First-principles data

formula & system & theory & remark & energy change from the stoichiometric interface (relative to H2 at 0 K, uncorrected) [eV per H added] \\
\hline
shorted FeCAP made of (001)-oriented Pca21 HfO$_{2}$ and W(110) electrodes & 8 cation planes thick, bcc W strained to fit the film, abrupt single-domain model, polarization counted from cubic fluorite, with 1/2 H added for each outermost cation at its top interface, polarized away from the top interface & LDA on r²SCAN+rVV10 geometries & not checked against measurements; includes any change in the interface's reconstruction & -0.67 \\